formula & symmetry & theory & mean atomic volume [Å3/atom] \\
\hline
Co3Si & Cmcm & SOGGA11 & 11 \\